Calculated properties

[PBEsol on HSE06 geometries] wurtzite aluminium nitride in P6_3mc, hexagonal, nearest-neighbor Zn(Al)–Hf(Al) pair, charge +1, spin 1/2, about Cs symmetry, nucleus: Al with 4 N at 1.87 to 1.90 Å, 1.9 Å from the atom with the most spin (remark: the isotropic part lacks core polarization): isotropic ²⁷Al hyperfine coupling a = -15.9 MHz, axial ²⁷Al hyperfine coupling b (A∥ = a + 2b) = 0.70 MHz